First-principles data

C14H16Cl2N2O6 (P-1) (external pressure of 8 GPa) was studied in r²SCAN+D3(BJ)-ATM, where its calculated min. direct gap equals 1.502 eV.